RbAg2PS4 (I-42m) was studied in DFT (PBEsol), where its average volume per atom equals 22.4 Å^3/atom.

cesium sodium scandium chloride double perovskite (Fm-3m) (constrained to the Cs2NaTbCl6 lattice) was studied in hybrid DFT (HSE06) (remark: doubtful), where its m_e* equals 3.35 m0.

Within DFT (r2SCAN), In3AlNAs3 (P3m1) (+1.2% biaxial strain parallel to (0001)) is found to have an E_strain of 2.940 meV/atom and a mean biaxial stress (tension positive) of 1.624 GPa.

Within PET-OMAD-S (machine-learned potential), MgLa3O (Pm-3m) (at 2 GPa) is found to have an average volume per atom of 25.5 Å^3/atom.

BaAlTe2F (P4/mmm) was studied in PET-MAD-S 1.6 (machine-learned potential), where its average volume per atom equals 26.0 Å^3/atom.

Within DFT (LDA), Ti4CoHg3 (P4/mmm) (constrained to the Ti4CoZn3 lattice) is found to have an average DOS within approximately ±0.2 eV of the Fermi level of 1.242 states/eV per atom.

Within DFT (LDA), As4Te3 (R-3m) is found to have a formation energy of 0.01 eV/atom.

TiPdNi2Ge2 (P4mm) was studied in DFT (PBEsol), where its average DOS within approximately ±0.2 eV of the Fermi level equals 1.059 states/eV per atom, its spin polarisation near the Fermi level equals -1.67 %, its Voigt–Reuss–Hill shear modulus equals 41.61 GPa, its Young's modulus (Voigt–Reuss–Hill average) equals 115.4 GPa, its C11 equals 196.5 GPa and its C12 equals 144.0 GPa.